First-principles data

Mn2Zr2CGe2 in I4/mmm, neutral Mn vacancy, 35-atom cell, from the pure elements
functional: r²SCAN
ΔEf: 1.72 eV

GaBAs2 in #42, neutral interstitial Cu atom (Cu(i)), pure-element reservoirs, 32-atom supercell
functional: SCAN
remark: doubtful: it includes the strain energy of another functional's geometry
ΔEf: 2.47 eV

Zr2AlC in #166, neutral Zr vacancy defect (VZr), pure-element reservoirs, 28-atom supercell
functional: HSE
remark: doubtful: it includes the strain energy of another functional's geometry
ΔEf: 5.87 eV

YCu2As2 in #164, neutral Y vacancy defect (VY), pure-element reservoirs, 30-atom supercell
functional: rev-vdW-DF2
remark: doubtful: it includes the strain energy of another functional's geometry
ΔEf: 4.87 eV